First-principles data

When TmCo₄B [P6/mmm] is calculated with DFT (r2SCAN), the formation energy is -0.26 eV atom⁻¹.